DFT results

AlFe$_{6}$Si in P-6m2 | MS2 (remark: doubtful: it includes the strain energy of another functional's geometry) | E$_{form}$ -0.16 eV/atom
ordered HfS$_{0.2}$Se$_{0.8}$Te in P3m1 | r2SCAN+rVV10 | E$_{form}$ -1.28 eV/atom
SnZn5Se2Te4 in P3m1 | DFT (r2SCAN) | E$_{form}$ -0.52 eV/atom
BaMgAu in P4/nmm | hybrid DFT (HSE06) (remark: doubtful: it includes the strain energy of another functional's geometry) | E$_{form}$ -0.54 eV/atom
ordered Cs$_{2}$Cd$_{0.5}$Zn$_{0.5}$Sn in C2/m | DFT-LDA (remark: doubtful: it includes the strain energy of another functional's geometry) | E$_{form}$ -0.20 eV/atom
Zn$_{4}$Ru$_{2}$Lu$_{3}$ in C2/m | DFT (PBEsol) | E$_{form}$ -0.31 eV/atom
CdLaCsS$_{3}$ in Cmcm | hybrid DFT (HSE06) | E$_{form}$ -1.62 eV/atom
Pt2HgSn4 in R-3m | OFR2 | E$_{form}$ -0.36 eV/atom
In$_{4}$Pd$_{2}$Sc$_{3}$ in P-6 | rev-vdW-DF2 | E$_{form}$ -0.64 eV/atom
Sn$_{2}$NaAs$_{2}$ in R-3m | PET-MAD-S 1.6 (machine-learned potential) | E$_{form}$ -0.30 eV/atom
carbon disulphide (CS$_{2}$) in Pa-3 | hybrid DFT (HSE06) (remark: doubtful: it includes the strain energy of another functional's geometry) | E$_{form}$ 1.90 eV/atom
ordered BaRu$_{2}$As$_{1.5}$P$_{0.5}$ in Amm2 | DFT (r2SCAN) | E$_{form}$ -0.89 eV/atom